Computed values

crystal	symmetry	theory	single-crystal elastic constant C33 [GPa]	single-crystal elastic constant C44 [GPa]	VRH Poisson's ratio	polycrystalline longitudinal elastic wave velocity vl [km/s]	transverse sound velocity vt of the polycrystalline aggregate [km/s]	Debye characteristic temperature from elastic data [K]
Hf2Ti2Ru	R-3m	DFT (PBEsol)	254.2	75.09	0.279	4.809	2.661	339.9